DFT results

amorphous InGaZnO4 of low density (5.53 g/cm³), In atom (bonded to 5 O; 3.45 Å from the defect) at interstitial H (charge -1; as H on metal; nearest metals In at 1.8 Å, In at 2.1 Å, Zn at 2.9 Å, In at 3.4 Å and In at 3.5 Å)
functional: LAK on r2SCAN geometries
remark: such values missed their lab check, which had only other elements; a learned potential made the glass; usually not the lowest form at this charge; the sign means little, as η is near 1
quadrupole coupling C_Q of ¹¹⁵In: 229 MHz